Simulation summary

When S substituting for N in ZnAl2GeN4 (space group I-42m) (1 in 20) is calculated with r2SCAN, the a-axis length is 4.507 Å, the unit-cell parameter c is 8.838 Å, the average distance from the dopant site to its 4 nearest neighbors is 2.271 Å and the relative change in volume per atom is 3.352 %.
We ran r2SCAN on ruthenium-site titanium (Ti_Ru) in FeSi-type RuSi (substituted fraction x = 1/16) and found that its a-axis length is 4.717 Å, its average distance from the dopant site to its 13 nearest neighbors is 2.710 Å and its relative change in volume per atom is 0.469 %.
When gallium-site niobium (Nb_Ga) in L21 GaMnCo2 (substituted fraction x = 1/8) is calculated with r2SCAN, the a-axis length is 5.719 Å, the average distance from the dopant site to its 8 nearest neighbors is 2.477 Å and the relative change in volume per atom is 2.191 %.
When Ga3Pd2Ca3Ge (space group P31m) is calculated with r2SCAN, the a-axis length is 7.323 Å and the unit-cell parameter c is 3.963 Å.
When P substituting for Se (site 2 of 2) in Zr3S3Se2Te (space group P3m1) (12.5% P) is calculated with r2SCAN+D3(BJ), the a-axis length is 3.742 Å, the unit-cell parameter c is 18.42 Å, the average distance from the dopant site to its 3 nearest neighbors is 2.513 Å and the relative change in volume per atom is -0.390 %.
When calcium-site indium (In_Ca) in pyrochlore Nb2Ca2O7 (substituted fraction x = 1/8) is calculated with r2SCAN, the a-axis length is 10.42 Å, the average distance from the dopant site to its 2 nearest neighbors is 2.030 Å and the relative change in volume per atom is -0.345 %.
When CaSr3Pd (space group Fmm2) is calculated with PBEsol, the a-axis length is 8.426 Å, the unit-cell edge length b is 8.427 Å, the unit-cell parameter c is 11.66 Å, the mass per unit volume is 3.283 g cm⁻³, the mean nearest-neighbor separation is 2.901 Å and the average distance from Pd to its 6 nearest neighbors is 2.946 Å.
When iron-site manganese (Mn_Fe) (next to 2 Al and 12 Fe) in AlFe3 (space group P4/mmm) (substituted fraction x = 1/24) is calculated with r2SCAN, the a-axis length is 3.025 Å, the unit-cell parameter c is 5.351 Å, the average distance from the dopant site to its 14 nearest neighbors is 2.677 Å and the relative change in volume per atom is 0.326 %.
We ran r2SCAN on Ag2Au7 (space group P-31m) and found that its a-axis length is 5.026 Å and its unit-cell parameter c is 7.176 Å.
When Zn substituting for As (site 1 of 4) in anorpiment (As2S3) (space group P-1) (1 in 16) is calculated with r2SCAN+D3(BJ), the a-axis length is 5.885 Å, the unit-cell edge length b is 8.637 Å, the unit-cell parameter c is 10.18 Å, the average distance from the dopant site to its 3 nearest neighbors is 2.240 Å and the relative change in volume per atom is -0.740 %.
When Sn2Hg3Ag4Se9 (space group P1) is calculated with PBEsol, the a-axis length is 7.387 Å, the unit-cell edge length b is 7.400 Å and the unit-cell parameter c is 10.45 Å.
When Ta substituting for Hf in HfZrN2 (space group P-6m2) (8.33% Ta) is calculated with r2SCAN, the a-axis length is 3.156 Å, the unit-cell parameter c is 5.463 Å, the average distance from the dopant site to its 6 nearest neighbors is 2.233 Å and the relative change in volume per atom is -0.444 %.
We ran r2SCAN on Sb substituting for Ru in Ti4RuAlN2 (space group P-6m2) (1 in 4) and found that its a-axis length is 2.968 Å, its unit-cell parameter c is 13.49 Å, its average distance from the dopant site to its 12 nearest neighbors is 2.885 Å and its relative change in volume per atom is 2.113 %.
When indium-site mercury (Hg_In) (site 3 of 4) in AlIn2PSb2 (space group P3m1) (substituted fraction x = 1/16) is calculated with r2SCAN, the a-axis length is 4.367 Å, the unit-cell parameter c is 21.70 Å, the average distance from the dopant site to its 4 nearest neighbors is 2.763 Å and the relative change in volume per atom is -0.455 %.
When SnBi2CaO6 (space group R3) is calculated with HSE06, the a-axis length is 5.896 Å and the unit-cell parameter c is 15.00 Å.
We ran r2SCAN+rVV10 on Bi2Te3-type In2Te3 (space group R-3m) and found that its a-axis length is 4.266 Å and its unit-cell parameter c is 29.41 Å. Experimentally, it has a = 4.27, c = 29.65 Å (tetradymite type, high-pressure phase).